{"formula": "NaYAgIn", "case": "(110) slab, thickness ≈ 8 Å, Tl substituted for the outermost In", "xc": "r²SCAN", "DOS within ~0.2 eV of EF [states/eV per atom]": 0.723}
{"formula": "cubic Ti2C", "case": "neutral C self-interstitial, supercell of 24 atoms", "xc": "LDA", "DOS within ~0.4 eV of EF [states/eV per atom]": 0.516}
{"formula": "Ge3C", "sg": "P6_3mc", "case": "neutral Ge antisite on the C site, 32-site supercell, μ_C at the C-rich limit", "xc": "PET-MAD-S 1.6 (machine-learned potential)", "defect formation enthalpy ΔHf [eV]": -2.1}
{"formula": "YNbO4", "sg": "P2/c", "case": "(001) surface, film 8.0 angstroms in thickness", "xc": "PBE", "average nearest-neighbor distance [Å]": 1.946, "slab thickness d between the centres of the outermost atoms [Å]": 7.316, "minimum atomic pair distance r_min [Å]": 1.840}